Simulation summary

Task: estimate the MACE-MPA-0 (machine-learned potential) result for LuAuGe [P63mc] (-1% uniaxial strain along [0001]).
Answer: strain energy per atom 0.475 meV/atom and uniaxial stress (tension positive) -0.746 GPa

Q: What does PET-MAD-S 1.6 (machine-learned potential) give for ZrTaNb4N6 [P3m1] (-1.5% biaxial strain in the (0001) plane)?
A: The strain energy per atom is 9.747 meV/atom and the average in-plane stress (σxx + σyy)/2 (tensile > 0) is -9.951 GPa.

Q: What does r2SCAN meta-GGA give for In8P7As [R3] (-2.4% uniaxial strain along [0001])?
A: The strain energy per atom is 4.223 meV/atom and the uniaxial stress (tension positive) is -2.327 GPa.

Task: estimate the MACE-MPA-0+D3(BJ) (machine-learned potential) result for 8H-silicon carbide (-0.75% uniaxial strain along [11-20]).
Answer: strain energy per atom 0.746 meV/atom and uniaxial stress (tension positive) -3.094 GPa

Q: What does DFT (PBEsol) give for Zn3TeO6 [R3] (-3.6% biaxial strain in the (0001) plane, other dimensions held) (remark: doubtful)?
A: The strain energy per atom is 42.57 meV/atom.

Task: estimate the CHGNet 0.3.0+D3(BJ) (machine-learned potential) result for CdI2-type hafnium diselenide (-1% biaxial strain in the (0001) plane).
Answer: strain energy per atom 0.969 meV/atom and average in-plane stress (σxx + σyy)/2 (tensile > 0) -0.642 GPa

Task: estimate the PET-MAD-S 1.6 (machine-learned potential) result for lithium nitrate [R-3c] (-0.5% uniaxial strain along [11-20]).
Answer: strain energy per atom 0.058 meV/atom and uniaxial stress (tension positive) -0.444 GPa

Task: estimate the PBE+D3 result for zinc-blende indium arsenide [F-43m] (+2% biaxial strain in the (001) plane).
Answer: strain energy per atom 4.585 meV/atom and average in-plane stress (σxx + σyy)/2 (tensile > 0) 1.260 GPa

Q: What does GFN1-xTB (tight binding) give for In4As3P [P-43m] (+2.25% uniaxial strain along [001])?
A: The strain energy per atom is 1.331 meV/atom and the uniaxial stress (tension positive) is 0.721 GPa.

Q: What does DFT (PBEsol) give for InGaTe2 [I222] (+2% biaxial strain in the (010) plane, other dimensions held)?
A: The strain energy per atom is 4.666 meV/atom and the average in-plane stress (σxx + σyy)/2 (tensile > 0) is 1.269 GPa.

Q: What does SevenNet-0 (machine-learned potential) give for Pb4SnSe5 [I4/mmm] (+0.8% biaxial strain in the (001) plane)?
A: The strain energy per atom is 1.237 meV/atom and the average in-plane stress (σxx + σyy)/2 (tensile > 0) is 0.811 GPa.

Q: What does SevenNet-l3i5 (machine-learned potential) give for an isolated sheet of NbMoS3Se (-0.5% biaxial strain in its plane)?
A: The strain energy per atom is 0.625 meV/atom and the avg. in-plane σ2D (tension > 0) is -0.630 N/m.

Task: estimate the SevenNet-0 (machine-learned potential) result for RuCo2NiSi8 [Cm] (+6.75% shear strain between [001] and [010]) (remark: doubtful: it relaxed to a cell whose proportions differ from the given one's by over 8%).
Answer: strain energy per atom 4.347 meV/atom and tangential stress 1.706 GPa

Task: estimate the DFT (PBE) result for HgZnSSe [P3m1] (-4.5% biaxial strain in the (0001) plane).
Answer: strain energy per atom 29.74 meV/atom and average in-plane stress (σxx + σyy)/2 (tensile > 0) -4.310 GPa

Q: What does r2SCAN meta-GGA give for an isolated sheet of TiSn2S3Se3 (+1% uniaxial strain along a shortest lattice vector)?
A: The strain energy per atom is 0.656 meV/atom and the 2D uniaxial stress σ (positive in tension) is 0.589 N/m.

Q: What does GFN1-xTB (tight binding) give for Ga3AlP4 [Cm] (+3% biaxial strain in the (001) plane)?
A: The strain energy per atom is 14.84 meV/atom and the average in-plane stress (σxx + σyy)/2 (tensile > 0) is 3.441 GPa.